Calculated properties

Q: What does transition-state theory on HSE06-D3(BJ)//r2SCAN+rVV10 give for the reaction O-SiCl3* + H2O + H2O → O-SiCl2(OH)* + HCl + H2O (co-reactant's ligand exchange; following O-H* + SiCl4 → O-SiCl3* + HCl; the grafted Si is bonded to one O of the surface) on α-cristobalite SiO2(101) with 4.9 Q3 silanols (single Si-OH) per nm² (surface supercell of 1.63 nm²) (remark: r2SCAN+rVV10 missed its lab check on barriers; a higher saddle may lie on the way; the products lie above the transition state)?
A: The log10 of the rate constant of crossing the barrier in s⁻¹ (from the adsorbed state, 100 °C) is 3.8, the log10 of the rate constant of crossing the barrier in s⁻¹ (from the adsorbed state, 200 °C) is 5.4, the log10 of the rate constant of crossing the barrier in s⁻¹ (from the adsorbed state, 300 °C) is 6.5 and the log10 of the rate constant of crossing the barrier in s⁻¹ (from the adsorbed state, 400 °C) is 7.2.

Task: estimate the transition-state theory on rev-vdW-DF2//r2SCAN+rVV10 result for the reaction H* + H* → H2(g) (recombinative desorption; both atoms leave one Si atom) with both atoms from the first of two neighbouring top atoms that aren't dimerised (SiH-H and GeH-H) on Si(001)-2x1:H (surface supercell of 2.36 nm²) (remark: r2SCAN+rVV10 missed its lab check on barriers).
Answer: log10 of the rate constant of crossing the barrier in s⁻¹ (400 °C) 0.2, log10 of the rate constant of crossing the barrier in s⁻¹ (600 °C) 3.3, log10 of the rate constant of crossing the barrier in s⁻¹ (800 °C) 5.2 and log10 of the rate constant of crossing the barrier in s⁻¹ (1000 °C) 6.6

Q: What does transition-state theory on r2SCAN+rVV10 give for the reaction SiH2Cl* → SiHCl* + H* (decomposition of an adsorbed fragment; the group's H moves to a surface Si atom that is two bonds from its site, and its Si atom bonds to a surface Ge atom that is two bonds from its site) at the two atoms of one dimer (Si-SiH2Cl and Si-Cl) on otherwise adsorbate-free Si0.5Ge0.5(001) 2×1 surface, epitaxially strained to Si (−2.0%) (surface supercell of 2.36 nm²) (remark: this method missed its lab check on barriers; a state with two lone dangling bonds may have a lower, spin-polarized form; one random arrangement of the alloy; the saddle may be that of another motion)?
A: The log10 of the rate constant of crossing the barrier in s⁻¹ (400 °C) is 7.0, the log10 of the rate constant of crossing the barrier in s⁻¹ (600 °C) is 8.2, the log10 of the rate constant of crossing the barrier in s⁻¹ (800 °C) is 9.0 and the log10 of the rate constant of crossing the barrier in s⁻¹ (1000 °C) is 9.6.